formula  symmetry  system  method  remark  result
CdSe  No. 186  inversion boundary (IDB* model) with (11-20) boundary plane, after sliding sideways from the ideal structure, repeated every 30 Å  HSE06 on r2SCAN geometries  not checked against measurements; a shift away from the gap comes only from the repetition  theoretical band gap narrowing -0.018 eV; valence band edge relative to the perfect crystal's 0.004 eV; conduction band edge relative to the perfect crystal's 0.022 eV
Cu2O(100) with 5.6 bridging OH per nm² (a model of copper's native oxide)  -  reaction O-H* + Ti(NMe2)4 → O-Ti(NMe2)3* + HNMe2 (Ti(NMe2)4 = tetrakis(dimethylamido)titanium), 1.43 nm² cell  rev-vdW-DF2//r2SCAN+rVV10  r2SCAN+rVV10 missed its lab check on barriers  activation barrier (from the adsorbed state) 0.25 eV; transition-state energy (relative to the separated reactants) -0.65 eV
low-density amorphous structure of InGaZnO4 at 5.53 grams per cubic centimetre  -  O atom (bonded to 2 Ga and 1 Zn; 2.97 Å from the defect) at an O vacancy (charge 0; the missing O was bonded to 1 In, 2 Ga and 1 Zn; nearest metals Ga at 1.7 Å, Zn at 1.8 Å, In at 2.4 Å, Ga at 2.5 Å and Ga at 3.4 Å)  LAK on r2SCAN geometries  such values missed their lab check; a learned potential made the glass  quadrupole coupling C_Q of ¹⁷O 5.52 MHz
reaction Ru(CH2CHCHCH2)(PhEt)* → Ru(cyclo[C(CHCH3)CHCHCHCHCH])(CH2CHCHCH2)* + H* on Ru(0001) precovered with 0.6 PhEt per nm²  -  1.59 nm² cell, PhEt: ethylbenzene  RPBE//rev-vdW-DF2  -  energy of the transition state relative to the gas-phase reactant 0.86 eV; energy of the transition state less that on the clean surface, both relative to the gas 0.71 eV
cubic ZnSe  -  O interstitial defect  DD-RSH-CAM  a further charge may be stable; a lower state may be missing; this method missed its lab check  highest stable charge 0.00 e; lowest stable charge -2 e
Al2O3 on InGaZn4O7 (both amorphous)  -  O atom (bonded to 1 Ga at 1.88 Å, 2 Zn at 1.99 to 2.13 Å and 1 Al at 2.04 Å; 2.9 Å from the defect's centre; 2.1 Å into the amorphous InGaZn4O7 from the interface) at N on O's site with added H (charge 0; 1.7 Å into the amorphous InGaZn4O7 from the interface) in a stack  r2SCAN ΔSCF on HSE06 geometries  atoms' shifts narrowly missed their lab check; one small model of the interface; a lower structure may be missing  core-level O 1s binding-energy shift (relative to the same atom without the defect) -0.15 eV
NH2- and NH-covered beta-phase Si3N4(0001) (6.0 and 6.0 per nm², respectively)  -  S atom (in CH3O3S, which has no bond to the surface; bonded to 3 O and C; accepting an H bond from N) of reacted MeSO3H (split into CH3O3S (with no bond to the surface) and H (on N)), coverage 0.67 per nm²  r2SCAN+rVV10  other products may be lower  shortest bond length S-O 1.46 Å; longest bond length S-O 1.48 Å; bond length S-C 1.77 Å; hydrogen-bond length from H to its acceptor (accepted from N) 2.55 Å; height above the adsorbate-free surface's top heavy atom 2.0 Å
In-Ga-Zn oxide (amorphous, 2:1:1 metal atomic ratio)  -  O atom (bonded to 2 In and 1 Zn; to 2 In, 1 Ga and 1 Zn without the defect; 3.82 Å from the defect) at interstitial H (charge +1; as a hydroxyl; nearest metals In at 2.5 Å, Ga at 2.7 Å, In at 2.7 Å, In at 2.8 Å and In at 3.1 Å)  LAK on r2SCAN geometries  such values missed their lab check; a learned potential made the glass  quadrupole coupling C_Q of ¹⁷O 4.26 MHz
reaction (EtCp)* → cyclo[C(CHCH3)CHCHCHCH]* + H* on Al/Co-terminated CoAl(110)  -  -  harmonic transition-state theory on optB88-vdW//rev-vdW-DF2  the same calculation in rev-vdW-DF2 missed its lab check on barriers  log10 of the forward rate constant in s⁻¹ (200 °C) 10.2; log10 of the forward rate constant in s⁻¹ (300 °C) 10.6; log10 of the forward rate constant in s⁻¹ (400 °C) 10.8; log10 of the backward rate constant in s⁻¹ (300 °C, per site at unit coverages) 6.7
In-Ga-Zn oxide (amorphous, 1:3:2 metal atomic ratio)  -  Ga atom (neighbours O at 1.84, 1.89, 2.03 and 2.13 Å; H at 1.62 Å; nearest metal Zn at 2.83 Å; 1.62 Å from the defect) at an O vacancy holding one H (charge +1; as H on metal; the missing O was bonded to 3 Ga and 1 Zn; nearest metals Ga at 1.8 Å, Ga at 2.2 Å, Ga at 2.3 Å, Zn at 2.3 Å and Ga at 2.9 Å)  r²SCAN  not checked against measurements; a learned potential made the glass; without the cell's charged background, about 0.2 eV higher per unit of positive charge; with the core hole its sign may differ  initial-state Ga 1s binding-energy shift (relative to its element's mean in the defect-free film) 0.39 eV; initial-state Ga 1s binding-energy shift (relative to the same atom without the defect) 0.32 eV
a-InGaZnO (In:Ga:Zn = 1:2:1) with one O atom replaced by F  -  at an O site originally bonded to Zn at 1.93 Å, Zn at 1.94 Å, Zn at 2.01 Å, Ga at 2.02 Å, Fermi level at the conduction band minimum, against ½F2 and ½O2  r²SCAN  a learned potential made the glass; not checked against measurements; one site in one model; in a larger cell the conduction band may take its electrons  formation energy (charge -1) 0.38 eV
zinc-blende Si0.5Ge0.5  -  Si vacancy, an ordered alloy, charge -1, spin 3/2, about Td symmetry, nucleus: Si with 4 Ge at 2.40 to 2.41 Å, 4.76 Å from the atom with the most spin, mean of 12 alike  r2SCAN on HSE06 geometries  the isotropic part lacks core polarization  isotropic ²⁹Si hyperfine coupling a 0.97 MHz; axial ²⁹Si hyperfine coupling b (A∥ = a + 2b) -0.13 MHz
formation of SiFI* and an adsorbed fluorine atom from SiF2I* on silicon-terminated C49-type TiSi2(021) (Miller indices for a < c < b)  -  -  harmonic transition-state theory on rev-vdW-DF2  this method missed its lab check on barriers  log10 of the backward rate constant in s⁻¹ (300 °C, per site at unit coverages) 6.7
gas-phase dissociative ionization e⁻ + InMeCl2 → InCl2 + CH3⁺ + 2 e⁻  -  -  CCSD(T)//ωB97X-D3(BJ)  not checked against measurements  thermochemical threshold energy at 0 K 12.50 eV
Si₂Ge-back-bonded Ge dangling bond near the interface of SiO2 with strain-free Si0.5Ge0.5(001)  -  0.9 Å into the Si0.5Ge0.5 from interface 1, total charge +1, reaction: Ge-H + H in a bond of the channel → bare Ge + H2  r2SCAN + transition-state theory with a kT/h prefactor  one path at one site in one model; the same calculation in HSE06 missed its lab check  log10 of the zero-point-corrected forward rate per second (at 125 °C) 2.5; log10 of the zero-point-corrected forward rate per second (at 400 °C) 7.0
the reaction SiHF2* → SiF2* + H* on Si-terminated MnP-type RhSi(011) (axes b < a < c)  -  -  optB88-vdW//rev-vdW-DF2  not checked against measurements  reaction energy (each species adsorbed separately) -0.25 eV